Computed values

Compound; System; Theory; Remark; IR intensity per cell from the dynamic dipole normal to the surface [km/mol]
α-cristobalite SiO2(101) with 4.9 single silanols per nm²; "band of the symmetric B-Cl stretch of Cl bonded to B (mixed with the skeletal bend at B bonded to two Cl and O; motion of the slab's own bonds; one mode per cell) at the reacting site after the step O-H* + BCl3 → O-BCl2* + HCl, 1.6 nm² cell"; r²SCAN+rVV10; "not checked against measurements; the product may have lower forms; less sure, as it couples to atoms that were held"; 36